amorphous In-Ga-Zn oxide (In:Ga:Zn = 2:2:1), O atom (bonded to 1 In and 2 Ga; 3.35 Å from the defect) at interstitial H (charge +1; as a hydroxyl; nearest metals Ga at 2.3 Å, Zn at 2.6 Å, Ga at 2.9 Å, In at 3.1 Å and Ga at 3.2 Å) | HSE06 on r2SCAN geometries (remark: such values missed their lab check; a learned potential made the glass; includes a lasting rearrangement of the glass) | oxygen-17 quadrupolar coupling C_Q: 6.16 MHz
amorphous In2O3, O atom (bonded to 4 In at 2.11 to 2.26 Å), defect-free, quenched sample 1 | r2SCAN meta-GGA (remark: such values missed their lab check; a learned potential made the glass) | oxygen-17 quadrupolar coupling C_Q: 1.70 MHz | electric-field-gradient (EFG) asymmetry η: 0.64